Simulation summary

DFT-PBEsol predicts that B$_3$Al$_2$P$_4$As (R3m, rhombohedral) has a density of states within about 0.2 eV of the Fermi energy of 0.128 states/eV per atom.